- amorphous Ga-Zn oxide (Ga:Zn = 1:1), Ga atom (neighbours O at 1.81, 1.82, 1.83 and 1.88 Å; nearest metal Zn at 3.12 Å; 2.46 Å from the defect) at interstitial H (charge +1; as a hydroxyl; nearest metals Zn at 2.5 Å, Ga at 2.5 Å, Ga at 2.5 Å, Ga at 2.6 Å and Zn at 2.8 Å): r2SCAN meta-GGA (remark: not checked against measurements; a learned potential made the glass; includes a lasting rearrangement of the glass; without the cell's charged background, about 0.2 eV higher per unit of positive charge; with the core hole its sign may differ) initial-state Ga 1s binding-energy shift (relative to its element's mean in the defect-free film) 0.23 eV, initial-state Ga 1s binding-energy shift (relative to the same atom without the defect) -0.20 eV
- amorphous In-Ga-O with In:Ga = 1:2, Ga atom (bonded to 5 O; 3.38 Å from the defect) at interstitial H (charge -1; as a hydroxyl; nearest metals Ga at 2.4 Å, Ga at 2.4 Å, Ga at 2.5 Å, Ga at 2.7 Å and In at 2.9 Å): r2SCAN meta-GGA (remark: not checked against measurements; a learned potential made the glass; metals trap two of the electrons, and in HSE06 such forms are almost never as stable as charge +1; includes a lasting rearrangement of the glass; without the cell's charged background, about 0.2 eV higher per unit of positive charge; with the core hole its sign may differ) initial-state Ga 1s binding-energy shift (relative to its element's mean in the defect-free film) -0.14 eV, initial-state Ga 1s binding-energy shift (relative to the same atom without the defect) 0.05 eV